First-principles data

compound & system & method & remark & result \\
\hline
reaction Ru(Me-amd)2(CO)2* → Ru(Me-amd)(CO)2* + Me-amd* on Ru(10-15) & Me-amd: N,N'-dimethylacetamidinate & harmonic transition-state theory on optB88-vdW//rev-vdW-DF2 & the same calculation in rev-vdW-DF2 missed its lab check on barriers & 200 °C forward rate constant, log10(k/s⁻¹) 12.2; 300 °C forward rate constant, log10(k/s⁻¹) 12.4; 400 °C forward rate constant, log10(k/s⁻¹) 12.5; log10(k$_{rev}$/s⁻¹) at 300 °C, per site at unit coverages -4.4; log10 of the reactive sticking probability at 300 °C 0.0 \\
the reaction MoOI2* → MoI2* + O* on Mo(321) & - & harmonic transition-state theory on r2SCAN+rVV10//rev-vdW-DF2 & the same calculation in rev-vdW-DF2 missed its lab check on barriers; a bond is so stretched that an adsorbate may be little more than its pieces; the barrier may be far too high, as the path may not begin at the reactant's lowest pose & 200 °C forward rate constant, log10(k/s⁻¹) 5.9; 300 °C forward rate constant, log10(k/s⁻¹) 7.1; 400 °C forward rate constant, log10(k/s⁻¹) 7.9 \\
CH$_3$C(C)CH$_2$(a) → CH$_3$C(C)CH(a) + H(a) on the Ir(111) facet & - & harmonic transition-state theory on optB88-vdW//rev-vdW-DF2 & the same calculation in rev-vdW-DF2 missed its lab check on barriers & 200 °C forward rate constant, log10(k/s⁻¹) 5.9; 300 °C forward rate constant, log10(k/s⁻¹) 7.2; 400 °C forward rate constant, log10(k/s⁻¹) 8.1; log10(k$_{rev}$/s⁻¹) at 300 °C, per site at unit coverages 7.2 \\
CH$_3$CC* → CH$_2$CC* + H* on the Al-terminated Al$_3$Ti(110) surface & - & harmonic transition-state theory on r2SCAN+rVV10//rev-vdW-DF2 & the same calculation in rev-vdW-DF2 missed its lab check on barriers & 200 °C forward rate constant, log10(k/s⁻¹) 0.2; 300 °C forward rate constant, log10(k/s⁻¹) 2.4; 400 °C forward rate constant, log10(k/s⁻¹) 4.0; log10(k$_{rev}$/s⁻¹) at 300 °C, per site at unit coverages 4.4 \\
elementary step RhCl(CO)$_2$* → RhCl(CO)* + CO* on Rh(111) at an O precoverage of 6.0 nm⁻² & simulation cell of 1.01 nm² in the surface plane & harmonic transition-state theory on RPBE//rev-vdW-DF2 & the barrier may be too high, as the path starts above the reactants' lowest state; may be too fast, as any rise to the separated fragments isn't counted & 200 °C forward rate constant, log10(k/s⁻¹) 5.9; 300 °C forward rate constant, log10(k/s⁻¹) 7.1; 400 °C forward rate constant, log10(k/s⁻¹) 7.9; log10 of the reactive sticking probability at 300 °C, assuming no blocking by the layer -2.6 \\